Calculated properties

crystal  symmetry  case  functional  remark  result
the aqueous equilibrium [Cu(C2H4NO2)(H2O)4]⁺ + C2H4NO2⁻ ⇌ [Cu(C2H4NO2)2(H2O)] + 3 H2O  -  ligand, in any protonation state: glycinate  ωB97M-V/SMD//B3LYP-D4 with no outer waters  this method missed its lab check; the method's mean absolute error on like measurements is 8.1 log units  lg K for complex formation at 25 °C 16.0; standard free energy of reaction (ΔG°_r, 25 °C) -91.5 kJ mol⁻¹
polar o-ZrO2 with 3.12% of the cations replaced by Mg and 1.56% of the O sites left vacant as compensation  -  (001) film with εxx = εyy = +2% in the film plane, one Zr31MgO63 SQS supercell, all polar units switched together via the tetragonal phase  HSE06 on r2SCAN+rVV10 geometries  not checked against measurements; the band's highest image may be no saddle; the tetragonal structure is no minimum here, so the path may pass by others  energy barrier for polarization reversal 34.5 meV per formula unit
diamond cubic Si  Fd-3m  interstitial Co, in its lowest form at each charge  HSE06  -  relaxation volume of the defect with charge +1, electron chemical potential at the VBM 4.5 Å^3; defect relaxation volume in charge state +1 at EF = E_CBM 1.6 Å^3; rate of change of the formation energy with equibiaxial tensile strain in (001), charge +1, Fermi level at the top of the valence band -34 meV/%; strain coefficient of the formation energy for uniaxial stress along [110], tension positive, charge state q = +1, EF = VBM -16 meV/%
In-Ga-Zn oxide (amorphous, 2:1:1 metal atomic ratio)  -  Zn atom (bonded to 4 O; to 5 O without the defect; 3.87 Å from the defect) at an O vacancy (charge 0; the missing O was bonded to 1 In, 1 Ga and 1 Zn; nearest metals Zn at 1.5 Å, Ga at 1.7 Å, In at 2.1 Å, Ga at 2.9 Å and Zn at 3.5 Å)  r²SCAN  not checked against measurements; a learned potential made the glass; with the core hole its sign may differ  initial-state Zn 1s binding energy relative to the average for zinc in the defect-free film 0.10 eV; Zn 1s BE shift (initial state only, same atom, defective minus pristine) 0.08 eV
electron-impact cracking of SbH2(NH2) gas to SbH2⁺ + NH2 + 2e⁻  -  -  r2SCAN-D4//ωB97X-D3(BJ)  not checked against measurements  thermochemical onset at 0 K 11.24 eV
HCl adsorbed on α-cristobalite SiO2(101) with 4.9 F per nm²  -  coverage 0.61 per nm², intact  r2SCAN+rVV10  -  minimum nonbonded H(ads)···F(surf) distance 2.33 Å; largest adsorption-induced change in Cl-H bond length 0.005 Å
gas-phase reaction HfI4 + HOSiH2OSiH2OH → Hf(OSiH2OSiH2OH)I3 + HI  -  second reactant: a molecular model of a pair of neighbouring silanols; surface modeled: silica  PBE0-D3(BJ)//ωB97X-D3(BJ)  not checked against measurements; the new group bends back onto the metal, which a surface may not allow  reaction enthalpy ΔHr (298 K) -58.2 kJ mol⁻¹
single gas-phase pair of neutral Co and Pd atoms  -  b = 0 trajectory on the lowest electronic state found, as a function of relative translational energy  scalar-relativistic PBE0  not checked against measurements  internuclear separation at closest approach for E = 1 eV 1.781 Å; internuclear separation at closest approach for E = 3 eV 1.681 Å; internuclear separation at closest approach for E = 10 eV 1.501 Å; internuclear separation at closest approach for E = 30 eV 1.289 Å; internuclear separation at closest approach for E = 100 eV 1.037 Å; internuclear separation at closest approach for E = 300 eV 0.813 Å
an extra Mo atom in amorphous Zr2Al2O7  -  charge +6, mean over cells' lowest sites  r²SCAN  a learned potential made the glass  net atomic charge of Mo from Bader analysis 2.84 e; net magnetic moment (spin) 0 μB
single gas-phase pair of neutral Si and Bi atoms  -  zero of energy at infinitely separated atoms, lowest electronic state obtained  scalar-relativistic r2SCAN  not checked against measurements  interaction potential at an internuclear distance of 0.25 Å 10799.8 eV; interaction potential at an internuclear distance of 0.3 Å 6952.0 eV; interaction potential at an internuclear distance of 0.35 Å 4707.4 eV; interaction potential at an internuclear distance of 0.4 Å 3295.1 eV; interaction potential at an internuclear distance of 0.45 Å 2357.0 eV; interaction potential at an internuclear distance of 0.5 Å 1722.5 eV
β-trisilicon tetranitride  P6_3/m  Sb substitutional on Si (SbSi), total spin moment of 1 μB in the 0 charge state and 0 μB in the -1 charge state, with a metastable structure in the 0 charge state  r²SCAN  it has rearranged away from the named sites; one charge is never the lowest (negative U); such values missed their lab check  energy released on relaxing charge state 0 from the equilibrium geometry of charge state -1 to its own 0.75 eV; S (q = 0, from the q = -1 geometry) 10; effective vibrational quantum ħΩ at charge 0 along the generalized coordinate Q between charge states 0 and -1 64 meV; energy released on relaxing charge state -1 from the equilibrium geometry of charge state 0 to its own 0.89 eV; S (q = -1, from the q = 0 geometry) 11; effective vibrational quantum ħΩ at charge -1 along the generalized coordinate Q between charge states 0 and -1 73 meV
splitting of chemisorbed SiH2Br into adsorbed SiHBr and a hydrogen adatom on Si-terminated WSi2(112) with the tetragonal structure  -  -  optB88-vdW//rev-vdW-DF2  not checked against measurements; the surface itself rearranges  reaction energy E_rxn, non-interacting separate adsorbates -0.34 eV